Calculations on an Ir atom occupying a Ge lattice site (Ir_{Ge}) in zinc-blende GeSi in F-43m with DD-RSH-CAM yield a transition level ε(0/+1) measured from the VBM of 0.53 eV, a transition level ε(0/+1) measured down from the CBM of 0.48 eV, a transition level ε(-1/0) measured from the VBM of 0.74 eV and a transition level ε(-1/0) measured down from the CBM of 0.27 eV.
Calculations on an O atom occupying an As lattice site (O_{As}) in Al4Sb3As in P-43m with DD-RSH-CAM yield a transition level ε(-1/+1) measured from the VBM of 0.81 eV and a transition level ε(-1/+1) measured down from the CBM of 0.66 eV.